DFT results

crystal & space group & theory & remark & result \\
\hline
P63/mmc Hf2S(0001) on P4/mbm Mo3B2(201) & - & r2SCAN+rVV10 & - & work of separation 4.88 J/m2; shortest nearest-neighbor distance across the interface 2.33 Å; Φ(Hf$_{2}$S) − Φ(Mo$_{3}$B$_{2}$) -0.244 eV \\
KGdThTe6 & Imm2 & r²SCAN & - & lattice mismatch strain with Ge(001) at the best simple match 12.3 % \\
P42/mnm GeO2(110) on Immm CsS(011) & - & r2SCAN+rVV10 with HSE06 band edges & - & valence-band edge of GeO$_{2}$ above that of CsS -3.51 eV; conduction-band edge of GeO$_{2}$ above that of CsS -2.46 eV \\
Hf$_{3}$AlN(001) (Cmcm)/AlGaAs$_{2}$(112) (P$\bar{4}$m2) [zincblende (110)] interface & - & r2SCAN+rVV10 & - & shortest nearest-neighbor distance across the interface 2.61 Å; interface dipole potential -0.517 eV \\
SnTe(110) (Fm$\bar{3}$m)/KAs(001) (P2$_{1}$2$_{1}$2$_{1}$) interface, fit 2 & - & r2SCAN+rVV10 & - & work of separation 0.523 J/m2; shortest nearest-neighbor distance across the interface 2.92 Å; interface dipole potential 2.34 eV \\
amorphous SiO$_{2}$/HfO$_{2}$ with a dipole layer of Pa oxide & - & r²SCAN & a learned potential made the glass & increase in stack thickness 3.32 Å; relative energy per cation (crystalline oxide = 0) 0.226 eV \\
CaZn$_{2}$(010) & No. 74 & r²SCAN & - & γ$_{surf}$ 0.97 J/m2 \\
Cu(001)/NbN(001) stack & - & r2SCAN+rVV10 & - & contact angle 85.9 degrees; equilibrium interface separation d$_{eq}$ 2.33 Å \\